Calculated properties

Calculations on an isolated pair of neutral Ne and La atoms (lowest electronic state found, the interaction energy over the bare nuclei's repulsion) with scalar-relativistic r2SCAN (remark: not checked against measurements) yield a screening function (0.2 Å apart) of 0.241, a screening function (0.25 Å apart) of 0.185, a screening function (0.3 Å apart) of 0.148, a screening function (0.35 Å apart) of 0.119, a screening function (0.4 Å apart) of 0.0961 and a screening function (0.45 Å apart) of 0.0779. With rev-vdW-DF2, we obtain for the elementary step WCl3* + * → WCl2* + Cl* on W(110) (remark: this method missed its lab check; the barrier may be far too high, as the path may not begin at the reactant's lowest pose; further bonds break past the saddle) an activation barrier from the adsorbed reactant of 0.56 eV. With HSE06, we obtain for an O vacancy with added N near the interface of amorphous HfO2 on amorphous In2O3 (5.4 Å into the amorphous HfO2 from interface 1) (remark: one site in one model) a net spin moment (charge state +2) of 1 μB, a length of the N atom's shortest bond, to O (charge state +2) of 1.314 Å, an intrinsic atomic orbital (IAO) charge of the N atom (charge state +2) of -0.31 e and a largest Hirshfeld spin of one atom, on N (charge state +2) of 0.54 μB. Calculations on the dissociation of IrOBr3 into IrBr3 and O in the gas phase with CCSD(T)//ωB97X-D3(BJ) (remark: not checked against measurements; some of this molecule's thresholds have a large triples correction) yield a bond dissociation energy at 0 K of 4.11 eV.